Calculations on SiP (silicon phosphide) (space group #107) (keeping the GeP lattice) with GGA-PBEsol yield a phonon contribution to the basal-plane electrical resistivity at room temperature of 5.611 μΩ·cm, a phonon contribution to the c-axis resistivity at room temperature of 34.69 μΩ·cm, a λ of 0.415 and an electron mean free path at room temperature of 15.45 nm.
With evGW0@PBEsol, we obtain for CsLiTeBrCl5 (space group #1) a calculated bandgap of 5.05 eV.
Calculations on cubic tin dioxide (space group #205) (under uniaxial strain of +0.5% in the [111] direction) with PET-MAD-S 1.6 (machine-learned potential) yield a lowest optical-branch frequency at the BZ center (negative for an imaginary mode) of 108.8 cm-1.
With rSCAN, we obtain for Mg2Sn3S3Se2 (space group #166) (remark: doubtful: it includes the strain energy of another functional's geometry) a formation enthalpy of -0.81 eV per atom.
Calculations on YSc2GaN4 (space group Cmmm) (-1.6% biaxial strain in the (001) plane) with r²SCAN (remark: without LO-TO splitting) yield an ω_max(Γ) of 642 cm-1.
With HSE, we obtain for Al4NP2As (space group #8) a mean atomic volume of 17.9 Å³ per atom.
With GGA-PBEsol, we obtain for CsRbLi2Sn2S4 (space group #8) an electron effective mass m* of 0.35 m_e.
With r2SCAN+SOC, we obtain for Fr2MgH4 (space group #139) a formation enthalpy of -0.28 eV per atom.
Calculations on CsScTe2 (space group #166) with LDA yield a formation enthalpy of -1.28 eV per atom.
Calculations on RuCuSn (space group #129) with GGA-PBEsol yield a K_0 of 165 GPa.
Calculations on PbBiVO5 (space group #2) (-1.5% [001] uniaxial strain, lateral dimensions fixed) with GGA-PBEsol (remark: without LO-TO splitting) yield an ω_max(Γ) of 854 cm-1.
Calculations on scheelite scandium vanadate (ε_biax = -1.5% in the (001) plane) with r²SCAN yield a lowest optical-branch frequency at the BZ center (negative for an imaginary mode) of 178.4 cm-1, a mean clamped-ion dielectric constant of 5.517, an orientationally averaged refractive index in the long-wavelength limit of 2.349 and a birefringence (n_e − n_o) of -0.165.
With HSE, we obtain for TiGe (space group Cmcm) a mean atomic volume of 15.8 Å³ per atom.
With PET-OMat-S (machine-learned potential), we obtain for PdPtTe10 (space group #2) a formation enthalpy of -0.15 eV per atom.
Calculations on Ba2PdAuP2 (space group #187) with GGA-PBEsol yield a lowest optical-branch frequency at the BZ center (negative for an imaginary mode) of 60.96 cm-1.
Calculations on HfZrN2 (space group P63/mmc) with HSE yield a D(E) averaged from about 0.2 eV below to about 0.2 eV above E_F of 0.069 states/eV per atom.